## amorphous InGaZnO4 of low density (4.75 g/cm³), mean spectrum of 8 random O atoms, defect-free, quenched sample 2, 1 eV broadening, energy scale calibrated to ZnO's measured peak
LAK with a full core hole on r2SCAN geometries results
remark: not checked against measurements; a learned potential made the glass
O K-edge XANES peak cross-section (only peak): 0.94 Mb